compound, system, functional, remark, "log10 of the rate constant of crossing the barrier in s⁻¹ (from the adsorbed state, 800 °C)", "log10 of the rate constant of crossing the barrier in s⁻¹ (from the adsorbed state, 1000 °C)"
bare Si(001)-(2×1) surface with rebonded SB steps, "reaction SiH3Cl(g) → SiH2Cl* + H* (dissociative adsorption) at the two atoms of the upper terrace's last dimer (bare Si and bare Si), A = 4.73 nm² per surface cell", transition-state theory on r2SCAN+rVV10, "this method missed its lab check on barriers; the steps were kept buckled, though a level form with spins is lower in some methods", 10.8, 10.9